crystal & case & theory & remark & size of the quadrupole coupling C_Q of ¹⁷O (mean over 18 sites) [MHz] & size of the quadrupole coupling C_Q of ¹⁷O (lowest of 18 sites) [MHz] & size of the quadrupole coupling C_Q of ¹⁷O (highest of 18 sites) [MHz] & scatter (1σ) of the size of the quadrupole coupling C_Q of ¹⁷O (over 18 sites) [MHz] & size of the quadrupole coupling C_Q of ¹⁷O (mean over the 4 sites where it's bonded to 3 In and 1 Zn) [MHz] \\
\hline
amorphous In-Ga-Zn oxide (In:Ga:Zn = 5:1:3) & O atom (of those within 4 Å) whose 1s level changes most at an O vacancy holding one H (charge +1) & LAK on r2SCAN geometries & such values missed their lab check; a learned potential made the glass; some sites aren't minima in HSE06; some sites include a lasting rearrangement of the glass & 3.14 & 1.24 & 5.31 & 1.21 & 2.04 \\